First-principles data

amorphous Si3N4 with 4.3 NH2 and 4.3 NH per nm², bis(cyclopentadienyl)ruthenium adsorbed, 1.16 nm² cell, gas at 10 Pa
functional: transition-state theory on optB88-vdW//r²SCAN+rVV10
remark: not checked against measurements; one patch of a glass that a learned potential made; the slab has a lower form
common logarithm of the fraction of sites occupied by the intact molecule at equilibrium at 250 °C, disregarding reactions: -4.8

non-crystalline SiO$_{2}$ with 4.1 surface OH groups per square nanometer, bis(cyclopentadienyl)ruthenium adsorbed on a full inhibitor layer of bis(dimethylamino)dimethylsilane (bound by SiMe2(NMe2)2 + H* → SiC4H12N* + C2H7N; 2.1 per nm²), surface cell area 1.45 nm², p = 10 Pa
functional: transition-state theory on HSE06-D3(BJ)//r²SCAN+rVV10
remark: not checked against measurements; one patch of a glass that a learned potential made; the slab has a lower form; with estimated vibrations
common logarithm of the fraction of sites occupied by the intact molecule at equilibrium at 250 °C, disregarding reactions: -5.7

clean (0001) facet of Ru, (2,4-dimethylpentadienyl)(ethylcyclopentadienyl)ruthenium adsorbed on a full inhibitor layer of (dimethylamino)trimethylsilane (bound by SiMe3(NMe2) → SiC5H14N* + ½ H2; 1.9 per nm²), less one molecule per cell,, surface cell area 1.57 nm², p = 10 Pa
functional: transition-state theory on r²SCAN+rVV10
remark: not checked against measurements; with estimated vibrations
common logarithm of the fraction of sites occupied by the intact molecule at equilibrium at 250 °C, disregarding reactions: -2.0

clean (110) facet of W, tetrakis(dimethylamido)hafnium adsorbed on a full inhibitor layer of N,N-dimethylaniline (bound by PhNMe2 → C8H10N* + ½ H2; 2.0 per nm²), less one molecule per cell,, surface cell area 1.48 nm², p = 10 Pa
functional: transition-state theory on optB88-vdW//r²SCAN+rVV10
remark: not checked against measurements; with estimated vibrations
common logarithm of the fraction of sites occupied by the intact molecule at equilibrium at 250 °C, disregarding reactions: -10.0